Computed values

Within rVV10, a sheet of Li2PdBr6 (P-31m) (4 layers) is found to have an ionization energy of 7.03 eV.

The (110) surface of Ir4CoAl5 (P4/mmm) (8.4 Å film) was studied in HSE12s (remark: doubtful), where its largest spin moment on one atom equals 1.875 μB.

Within r2SCAN+D3(BJ), neutral V_Sn (site 1 of 3) in HfSn3S8 (Pm, #6) (24-atom host supercell) is found to have a calculated gap between filled and empty levels of 0.000 eV.

Within GGA-PBEsol, La2AgCu (Pmn21) is found to have a density of states within about 0.2 eV of the Fermi level of 0.838 states/eV per atom, a shear modulus (Hill average) of 14.12 GPa, a Young's modulus (Hill average) of 39.06 GPa, a Poisson's ratio (Hill average) of 0.383, a longitudinal speed of sound in a polycrystal of 3.195 km/s and a transverse speed of sound in a polycrystal of 1.390 km/s.

Neutral V_In (site 1 of 8) in In8P7Sb (R3m, #160) (48-site supercell, all Δμ = 0 relative to the elemental phases) was studied in AM05 (remark: doubtful: it includes the strain energy of another functional's geometry), where its formation energy equals 4.17 eV.

The (010) surface of durangite (NaAlAsO4F) (8.5-Å-thick slab) was studied in HSE06 hybrid DFT, where its mean distance to the nearest neighbour equals 1.773 Å, its distance between the film's outermost nuclei equals 7.370 Å and its shortest distance between two atoms equals 1.497 Å.

Within GGA-PBEsol, a (100)-oriented film of Sc2Pt5Zn (~8 Å thick, indexed on the ordered crystal's axes, outermost Pt replaced by Pd) is found to have a density of states within about 0.2 eV of the Fermi level of 0.400 states/eV per atom.

Sr3CaFe4O12 (Amm2, #38) was studied in PBEsol+DMFT, where its largest lasting moment of a d shell in the paramagnet equals 3.692 μB and its largest instantaneous moment of a d shell equals 3.861 μB.